- ZrV₃N₄ (Cmmm, orthorhombic): DFT-PBEsol calculated E_g 0.00 eV
- Ru₂AgCu₄ (R3m, rhombohedral): DFT-PBEsol cell volume per atom 12.8 Å^3/atom
- BaGe₂As₂ (P4₂mc, tetragonal), +4.5% shear strain between [001] and [100]: B1WC calculated E_g 0.82 eV
- Al₃As₂Sb (P31m, trigonal): PET-OMat-S+D3(BJ) (machine-learned potential) (remark: without LO-TO splitting) ω_max(Γ) 364 1/cm
- Hf₂MoMn₃ (R3̄m, rhombohedral): DFT-PBEsol electronic density of states near the Fermi level (within about 0.2 eV) 0.894 states/eV per atom, degree of spin polarisation around E_F 32.53 %, Hill shear modulus 68.86 GPa, VRH-averaged elastic modulus E 185.2 GPa, elastic stiffness coefficient c11 287.9 GPa, elastic stiffness coefficient c12 135.7 GPa
- Co₅Ir (P4/mmm, tetragonal): DFT-r2SCAN electronic density of states near the Fermi level (within about 0.2 eV) 0.850 states/eV per atom, degree of spin polarisation around E_F -56.13 %, largest atomic spin magnetic moment 1.980 Bohr magnetons
- ZrTl₆ (Fm3̄m, cubic): PET-MAD-S 1.6 (machine-learned potential) compression modulus 47 GPa
- AlBN₂ (P3m1, trigonal): r2SCAN+rVV10 cell volume per atom 12.2 Å^3/atom
- Rh (Fm-3m), +2% biaxial strain in the (110) plane, other dimensions held: MEAM (force field) E_strained − E_unstrained 21.04 meV/atom, mean in-plane stress (negative in compression) 11.66 GPa
- Al₃B₅N₅P₃ (P3m1, trigonal): rev-vdW-DF2 cell volume per atom 10.6 Å^3/atom
- Mn₆Te₅S (R3, rhombohedral), +0.8% uniaxial strain along [11-20]: DFT-HSE06 calculated E_g 1.64 eV
- Mn₂OsSi (F4̄3m, cubic): DFT-r2SCAN electronic density of states near the Fermi level (within about 0.2 eV) 0.623 states/eV per atom, ⟨v_F⟩ 3.129 10⁵ m/s, degree of spin polarisation around E_F -36.67 %, largest atomic spin magnetic moment 3.567 Bohr magnetons